interstitial H near the interface of nitrided SiO2 on Si0.75Ge0.25(110) strained to Si, depth of 5.1 Å in amorphous SiO2 from interface 2, 1 O neighbor(s) in charge state +1, 1 Si neighbor(s) in charge state -1 by DFT (r2SCAN) (remark: one site in one model; shallow levels aren't counted; its depth differs with its charge) → stable charge with the Fermi level at the VBM of Si0.75Ge0.25 1 e, stable charge with the Fermi level at the CBM of Si0.75Ge0.25 -1 e